| Compound | Symmetry | System | Theory | Theoretical E_g [eV] |
|---|---|---|---|---|
| intermetallic Fe4Pd4Ni5 | I4/m, No. 87 | (100) surface, 9.4-Å-thick slab | AM05 | 0.0 |